Simulation summary

## zinc-blende boron nitride, Ce-on-B substitution (CeB)
r²SCAN results
minimum Ce–N interatomic distance in charge state 0: 2.01 Å
distance of the Ce atom from the lattice site, charge 0: 0.01 Å